First-principles data

free-standing (100) film of 6 cation layers cut from body-centred tetragonal (P42/mnm) GaN, indices in the a, b, c = 5.5, 5.5, 3.2 Å setting, adsorbate-free by LDA on r2SCAN+rVV10 geometries (remark: not checked against measurements) => surface energy (mean of both faces) 1.33 J/m², energy relative to the bulk wurtzite (P63mc) phase 365.7 meV per cation, energy of the crystal that it was cut from relative to the bulk wurtzite (P63mc) phase 124.9 meV per cation, magnitude of the difference between its faces' vacuum levels 0.00 eV
a free-standing (111) film of 3 cation layers cut from monoclinic (P21/c) ZrO2, in-plane lattice relaxed, with areas as cut, bare by r2SCAN+rVV10 (remark: not checked against measurements) => surface energy (mean of both faces) 1.44 J/m², energy relative to the bulk monoclinic (P21/c) phase 739.0 meV per cation, magnitude of the difference between its faces' vacuum levels 0.00 eV
Pca2_1 HfO2 (110) slab in vacuum (8 cation layers), polar axis along c, 1 HCl adsorbed on each surface per 36 Å² cell by one-shot HSE06 on r2SCAN+rVV10 orbitals and geometries (remark: not checked against measurements) => surface energy (mean of both faces, relative to the crystal and free HCl at 0 K) 0.51 J/m², energy relative to the bulk monoclinic (P21/c) phase and free HCl at 0 K 217.8 meV per cation, energy of the crystal that it was cut from relative to the bulk monoclinic (P21/c) phase 71.9 meV per cation, energy change from the bare film (per HCl taken up, negative if favorable) -2.640 eV
freestanding (001)-oriented monoclinic Hf0.5Zr0.5O2 (P21/c) thin film with a thickness of 6 cation layers, alternately stacked Hf and Zr planes, NH replacing O at a coverage of 2 per 27 Å² cell on each face by one-shot HSE06 on r2SCAN+rVV10 orbitals and geometries (remark: not checked against measurements) => surface energy (mean of both faces, relative to the crystal and free NH3 and H2O at 0 K) 2.69 J/m², energy relative to the bulk monoclinic (P21/c) phase and free NH3 and H2O at 0 K 745.7 meV per cation, energy of the crystal that it was cut from relative to the bulk monoclinic (P21/c) phase 0.1 meV per cation, energy change from the bare film (per O replaced by NH, taking up NH3 and giving off H2O, negative if favorable) 0.956 eV
(101) nickel monosilicide surface [Pnma], outer planes as cut: Si/Si/Ni2/Ni at depths of 0.0/0.6/0.8/2.2 Å, axes: 5.2 × 3.4 × 5.6 Å by optB88-vdW//rev-vdW-DF2 (remark: not checked against measurements) => surface energy 1.84 J/m²
a free-standing (001) film of 6 cation layers cut from anatase (I41/amd) TiO2, in-plane lattice relaxed, with areas as cut, bare by r2SCAN+rVV10 (remark: not checked against measurements) => surface energy (mean of both faces) 1.10 J/m², magnitude of the difference between its faces' vacuum levels 0.00 eV
(10-10) palladium silicide surface [P-62m], outer planes as cut: Pd/Si/Pd/Pd at depths of 0.0/0.4/0.7/1.9 Å by r2SCAN+rVV10//rev-vdW-DF2 (remark: not checked against measurements) => surface energy 2.26 J/m²
(332) scandium trialuminide surface, L12 structure, unreconstructed, vicinal to (111), lowest-energy edge termination in PBEsol at midway chemical potentials, whose least coordinated atom is Al with 7 neighbours, with 0.33 fewer Sc atoms per period than the crystal and its terraces would have by RPBE on rescaled PBEsol geometries (remark: not checked against measurements) => surface energy (chemical potentials midway between the pure elements' limits) 1.23 J/m²